DFT results

| Crystal | Symmetry | System | Functional | Remark | Result |
|---|---|---|---|---|---|
| amorphous Ta2O5 with 4.7 OH per 100 Å² of surface | - | reaction O-H* + HfCl4 → O-HfCl3* + HCl at a full inhibitor layer of acetylacetone (enol) (bound by Hacac + OH* → C5H7O2* + H2O; 3.1 per nm²), surface cell area 1.27 nm², p = 10 Pa | transition-state theory on HSE06-D3(BJ)//r²SCAN+rVV10 | not checked against measurements; one patch of a glass that a learned potential made; the slab has a lower form; with estimated vibrations | log10 of the net rate per site in s⁻¹ at 150 °C, for this reaction in the absence of competing ones 4.0; log10 of the net rate per site in s⁻¹ at 250 °C, for this reaction in the absence of competing ones 4.1; log10 of the net rate per site in s⁻¹ at 350 °C, for this reaction in the absence of competing ones 4.1 |
| Pt single atom + V_Se(top) + V_Se(bottom), same column, in free-standing 1H-WSe2 monolayer | - | - | RPBE on r²SCAN+rVV10 geometries | the same calculation in r2SCAN+rVV10 missed its lab check | E_ads at the most favorable site, referenced to the isolated atom, positive for binding 4.38 eV; energy relative to an adatom on the pristine sheet at its deepest site -2.64 eV |
| tetragonal hafnium silicate | I41/amd, No. 141 | titanium substitutional on hafnium (TiHf), lowest-energy configuration for each charge state | DFT-r2SCAN | not checked against measurements | lowest eigenvalue of the elastic dipole tensor in charge state 0 (positive for lattice expansion) -9.6 eV; intermediate eigenvalue of the elastic dipole tensor in charge state 0 (positive for lattice expansion) -9.6 eV; largest eigenvalue of the defect force-dipole tensor at charge 0 (positive when the defect expands the lattice) -8.0 eV |
| amorphous ternary oxide containing indium and zinc in a mole ratio of 1 to 3 | - | O atom (of a hydroxyl; neighbours Zn at 1.98 Å (which has 4 O), In at 2.17 Å (5 O), Zn at 2.33 Å (5 O); H at 0.996 Å; 1.0 Å from the defect) at interstitial H (charge +1; as a hydroxyl; nearest metals Zn at 2.5 Å, In at 2.6 Å, Zn at 2.6 Å, Zn at 2.6 Å and Zn at 2.6 Å) | HSE06 on r²SCAN geometries | such values missed their lab check; a learned potential made the glass | ¹⁷O quadrupolar coupling constant C_Q -4.69 MHz; asymmetry parameter η of the electric field gradient tensor 0.71 |
| low-density a-InGaZnO4 model with ρ = 5.24 g·cm⁻³ | - | Zn atom (bonded to 4 O at 1.91 to 2.08 Å), undefected host, quenched structure no. 4 | LAK on r²SCAN geometries | such values missed their lab check; a learned potential made the glass | ⁶⁷Zn NMR quadrupolar coupling parameter C_Q -8.3 MHz |
| GaAs (F-43m) with Si replacing 3.7% of the Ga atoms (8.1×10²⁰ cm⁻³) | - | non-SOC calculation, ordered array of neutral impurities, host at its undoped r2SCAN lattice constants | LAK on r²SCAN geometries | not checked against measurements | L-valley energy relative to the conduction band minimum in the undoped host 0.272 eV; doping shift ΔEL − ΔEc of the CB valley at L relative to the band edge 0.033 eV |
| gas-phase electron–HfH2Cl collision process yielding the HfHCl⁺ fragment ion, a neutral H atom and 2 free electrons | - | - | r²SCAN-D4//ωB97X-D3(BJ) | not checked against measurements | minimum energy thermochemically required for the reaction at 0 K 10.32 eV |
| fluorinated monoclinic ZrO2(-111), with 18.0 F per nm² | - | reaction Zr* + F* + HCl(g) → ZrCl* + HF(g) at a top Zr atom (originally bonded to already come out onto the surface, 6.4 Å from its site, and has 6 F), in a rebuilt form of the surface, 1.33 nm² cell | RPBE//r²SCAN+rVV10 | not checked against measurements; the surface has many rebuilt forms, and lower ones may exist; the surface is metastable, as it has a lower form | ligand uptake energy (negative = exothermic) 0.33 eV |
| Si(100)-(2×1):H with one H per dimer atom | - | reaction hexyne → C6H10* (in which the surface's Si-Si bond parts; hexyne = 3-hexyne), surface cell area 1.18 nm², p = 10 Pa | transition-state theory on HSE06-D3(BJ)//r²SCAN+rVV10 | r2SCAN+rVV10 missed its lab check on sticking probabilities; with estimated vibrations | log10 of the net rate per site in s⁻¹ at 150 °C, for this reaction in the absence of competing ones -18.0; log10 of the net rate per site in s⁻¹ at 250 °C, for this reaction in the absence of competing ones -14.7; log10 of the net rate per site in s⁻¹ at 350 °C, for this reaction in the absence of competing ones -12.5; log10 of the net rate per site in s⁻¹ at 450 °C, for this reaction in the absence of competing ones -10.8 |
| cleavage of the Si–N bond of the silicon nitride cluster model Si(NH2)3-NH2 by H2SO4 in aqueous solution | - | explicit solvation by 3 extra waters, 1 molar etchant in preassociated form, associative channel | ωB97M-V/C-PCM//B3LYP-D4 | this method missed its lab check; the change with temperature is unreliable; ωB97M-V's Si-N barriers are far below those from measured etch rates | base-10 logarithm of the per-bond Eyring rate in s⁻¹ at 80 °C and a pre-associated etchant concentration of 1 mol L⁻¹ 7.5; base-10 logarithm of the per-bond Eyring rate in s⁻¹ at 160 °C and a pre-associated etchant concentration of 1 mol L⁻¹ 8.9 |
| Si substituting for Cu at the coincidence interface of Al-terminated θ-CuAl2(001) with O-terminated α-quartz SiO2(0001) | - | one impurity atom per 1.08 nm², near-coincidence match of 3:5 surface cells, in-plane rotation 15°, misfit accommodated by straining SiO2 3.5% and -0.4% | DFT-PBEsol | the same calculation in r2SCAN missed its lab check; an idealized interface, with no sites tried inside the SiO2; the partner has distorted; the conductor would break within itself first; the fracture surfaces are metastable; the bare oxygen-rich face may have a lower form | free-surface minus interface segregation energy per solute atom (Rice-Wang, negative = embrittling), with the solute on the CuAl2 fracture surface 0.15 eV |
| reaction Ru(PhEt)(chd)* → Ru(cyclo[C(CH2CH2)CHCHCHCHCH])(chd)* + H* on Ru(10-15) | - | PhEt: ethylbenzene, chd: 1,3-cyclohexadiene | harmonic transition-state theory on optB88-vdW//rev-vdW-DF2 | the same calculation in rev-vdW-DF2 missed its lab check on barriers; a bond is so stretched that an adsorbate may be little more than its pieces | log10 kf(200 °C) in s⁻¹ 7.2; log10 kf(300 °C) in s⁻¹ 8.1; log10 kf(400 °C) in s⁻¹ 8.7; log10 of the reverse rate constant in s⁻¹ at 300 °C, per site at unit coverages 7.7 |
| 4H-silicon carbide | P63mc, No. 186 | fluorine substitutional on carbon (FC), 4H polytype, hexagonal (h) C site, neutral, 1 unpaired electron, F relaxed off the site, averaged over directions | r²SCAN + T-matrix and Boltzmann transport | this method missed its lab check; leaves out scattering by the defect's spin or reorientation; may not be converged in the phonon mesh; rough, as a distortion around the defect is nearly unstable | concentration of defects at which the phonon thermal conductivity at 300 K falls by 10% 1.8e+18 per cm³; concentration of defects at which the phonon thermal conductivity at 300 K falls by 50% 3.7e+19 per cm³ |
| P + Hg system (two neutral atoms in free space) | - | different orbitals for different spins, lowest state found | scalar-relativistic r²SCAN | - | ⟨S^2⟩ at 0.6 Å separation 0.75; ⟨S^2⟩ at 0.7 Å separation 0.75; ⟨S^2⟩ at 0.8 Å separation 0.75; ⟨S^2⟩ at 0.9 Å separation 0.76; ⟨S^2⟩ at 1 Å separation 0.76; ⟨S^2⟩ at 1.1 Å separation 0.76 |
| gas-phase reaction Si(CH3)3(N(C(CH3)(NCH(CH3)2))(CH(CH3)2)) → Si(CH3)3(N(C(CH3)(NH))(CH(CH3)2)) + CH3CHCH2 | - | - | optB88-vdW//PBE0-D3(BJ) | the same calculation in ωB97M-V missed its lab check on main-group barriers | ΔH‡(298 K), single step 241.7 kJ/mol |
| cleavage of the Ti–O bond by HF in water for the Ti(OH)2F-OTi(OH)3 cluster model of TiO2 | - | microsolvated by 3 extra waters, 1 mol/L etchant, metal binds the entering ligand first | PBE0-D3(BJ)/SMD//B3LYP-D4 | this method missed its lab check; the change with temperature is unreliable; the metal has fewer neighbors than in many solids, so may react far more easily than its film; the metal may hold too few waters; ωB97M-V's barriers on metals are below measured ones; forms with a further bridge, which can be much lower, were left out | base-10 logarithm of the per-bond Eyring rate in s⁻¹ at 80 °C and an etchant concentration of 1 mol L⁻¹ 6.4 |
| P42/nmc-phase Hf0.5Zr0.5O2 with 3.12% La and 3.12% Al cation substitution, compensated by vacancies on 1.56% of the O sites | - | zero pressure, one Hf15Zr15LaAlO63 SQS | DFT-HSE06 | not checked against measurements; the tetragonal cell is distorted, and is tetragonal only on average; the cell is held, and may deform if free | average ion-clamped dielectric constant ε∞ 4.54 |
| pristine W(110) | - | bis(tert-butylimido)bis(dimethylamido)molybdenum adsorbed on a full inhibitor layer of butanethiol (bound by BuSH → C4H9* + S* + ½ H2; 2.7 per nm²), 1.48 nm² of surface per supercell | rev-vdW-DF2//r²SCAN+rVV10 | not checked against measurements; the inhibitors move aside, over an unknown barrier | adsorption energy of the intact molecule, negative when bound -0.74 eV |
| the gas-phase dissociation SnHMe → SnH + CH3 | - | - | PBE0-D3(BJ)//ωB97X-D3(BJ) | not checked against measurements | bond strength (BDE, 0 K) 2.26 eV |
| Cl solute atom at the [1-10]-axis Σ11 symmetric tilt CSL boundary on the (113) plane of fcc Ir | - | 1 solute atom per 0.86 nm² | DFT-r2SCAN | not checked against measurements | free-surface segregation energy, ΔE_seg^FS, relative to substitutional solute in bulk Ir, for the lowest-energy site on either fracture surface (negative = segregation favored) -6.97 eV |
| borophosphosilicate glass with a 3:2:14 molar ratio of boron to phosphorus to silicon (model composition Si28B6P4O75) | - | reaction P-O + NH3 → P-NH2 + H-O of one molecule with one P-O bond, at one 1.58 Å bond picked for a low transition state and for a low product, with the attacked P bonded to 4 O, and the leaving O to 1 P and 1 Si at an angle of 122° to the bond, with the molecule beside it, before it reacts | r²SCAN+rVV10 | the glass is a bond-switching model; other bonds change too | partial charge of the attacked phosphorus from Bader analysis 3.74 e; net atomic charge of the leaving O from Bader analysis -1.59 e; atoms-in-molecules (AIM) net charge of the molecule's nitrogen -1.34 e; Bader charge of the transferred hydrogen 0.49 e |
| gaseous BH3(AsH3) | - | name: (arsine)trihydridoboron | binary-encounter-Bethe (BEB) theory on Hartree-Fock orbitals with an ωB97M-V threshold | not checked against measurements | total electron ionization cross section at 100 eV 7.57 Å²; total electron ionization cross section at 200 eV 5.65 Å²; total electron ionization cross section at 500 eV 3.15 Å²; total electron ionization cross section at 1000 eV 1.87 Å² |
| SiMe2Cl2 adsorbed on hydroxylated anatase TiO2(001), with 4.7 terminal OH per nm² | - | not dissociated, surface concentration 0.78E14 cm-2 | HSE06-D3//r²SCAN+rVV10 | not checked against measurements; the real surface's reconstruction is left out | ΔE_ads (negative means binding) -0.91 eV |
| NiO(Me-amd) adsorbed on the Ni(111) surface | - | Me-amd: N,N'-dimethylacetamidinate | optB88-vdW//rev-vdW-DF2 | the same calculation in rev-vdW-DF2 missed its lab check | formation energy relative to Ni(s), CH4(g), NH3(g), H2O(g) and H2(g) 3.62 eV |